La$_2$B$_2$O$_4$SeS (Cm, monoclinic) by DFT (PBEsol) -> low-frequency dielectric constant 9.7
Hf$_2$ZrCrN$_2$ (Amm2, orthorhombic) by r2SCAN meta-GGA -> cell volume per atom 14.3 Å³ per atom
InGa$_4$P$_2$Sb$_3$ (R3m, rhombohedral), P = 4 GPa by r2SCAN meta-GGA -> electronic density of states near the Fermi level (within about 0.2 eV) 0.025 states/eV per atom
CaAlGaPo$_4$ (I222, orthorhombic) by HSE06 hybrid DFT -> heat of formation -0.64 eV per atom
Ag$_2$PdSn (Amm2, orthorhombic) by SG4 -> cell volume per atom 17.7 Å³ per atom
InB$_4$N$_3$As$_2$ (R3m, rhombohedral) by r2SCAN meta-GGA -> heat of formation 0.07 eV per atom
BaSrGe$_2$O$_6$ (Fm-3m, cubic) by RPA@r²SCAN -> heat of formation -2.42 eV per atom
RbMgN$_3$O$_6$ (R3, rhombohedral) by SevenNet-0 (machine-learned potential) -> K$_0$ 24 GPa
LuTaSe$_4$ (P2/c, monoclinic), -3% strain along [010], no Poisson relaxation by PET-OMat-S (machine-learned potential) -> frequency of the lowest Γ-point optical mode (negative values denote imaginary frequencies) 45.42 1/cm
CoPd3 (P4/mmm), -2% biaxial strain in the (001) plane by DFT (PBEsol) -> cell volume per atom 13.5 Å³ per atom
PtGe (R-3m) by DFT (PBEsol) -> room-temperature resistivity 8.6 micro-ohm cm
Zr$_4$TiNb$_3$Ge$_4$ (I-42m, tetragonal) by AM05 -> electronic density of states near the Fermi level (within about 0.4 eV) 0.555 states/eV per atom
LaAu4In (F-43m) by HSE06 hybrid DFT -> cell volume per atom 21.2 Å³ per atom
CaMg$_2$Al$_6$C$_6$ (P-31m, trigonal) by DFT (PBEsol) -> low-frequency dielectric constant 22.9
Mg3Y2Sc (P4/mmm) by DFT (PBEsol) -> cell volume per atom 25.3 Å³ per atom
CoSb2 (I4/mcm) by MACE-MPA-0 (machine-learned potential) (remark: without LO-TO splitting) -> highest Γ-point phonon frequency 147 1/cm